DD-RSH-CAM run on GeAsSe (space group Pnna, No. 52), ruthenium interstitial (remark: the guest may have taken a host atom's site) finished: nearest-neighbour Ru–Ge distance, charge state -2 = 2.31 Å